Calculated properties

r2SCAN+rVV10 predicts that a surface Ta atom (bonded to 2 H and 10 Ta, and to C of the adsorbate; 0.1 Å above the adsorbate-free surface's top heavy atom) beside reacted GaEt3 (split into C2H5Ga (on Ta), C2H5 (on Ta), C2H4 (on Ta) and H (on Ta)) on bare Ta(110) (coverage 0.81 per nm²) (remark: other products may be lower) has a shortest Ta-H bond distance of 2.02 Å, a maximum Ta–H bond length of 2.22 Å, a shortest Ta–Ta bond length of 2.84 Å, a longest Ta–Ta bond of 3.30 Å and a r(Ta_surf–C_ads) of 2.22 Å.